Hf(CH3O)(MeCp)2(NH2) adsorbed on Hf/N-terminated HfN(100)
functional: rev-vdW-DF2
remark: this method missed its lab check
formation energy w.r.t. Hf(s) + CH4(g) + H2O(g) + NH3(g) + H2(g): 7.23 eV

amorphous InZnO_x (In/Zn = 1/2), O atom (bonded to 4 Zn; 3.50 Å from the defect) at an O vacancy with one H 2.4 Å away (charge -1; as H on metal; the missing O was bonded to 2 In and 2 Zn; the metals nearest to the vacant site are In at 1.8 Å, Zn at 2.2 Å, In at 2.4 Å, Zn at 2.4 Å and Zn at 3.5 Å)
functional: r²SCAN
remark: such values missed their lab check; a learned potential made the glass; it may ionize in a larger cell; metals trap two of the electrons, and in HSE06 such forms are almost never as stable as charge +1
C_Q (e²qQ/h) of ¹⁷O: 3.85 MHz
asymmetry parameter η of the electric field gradient tensor: 0.28